Calculations on RhIr2Pd (R-3m) with r2SCAN yield an interband contribution to ε2 at 3 eV of 15 and an interband contribution to ε2 at 5 eV of 4.3. With r2SCAN, we obtain for Mg8Pd2Sn (C2/m) an average Bader volume per Mg atom of 9.2 Å^3, an average Bader volume per Pd atom of 52.2 Å^3 and an average Bader volume per Sn atom of 56.1 Å^3.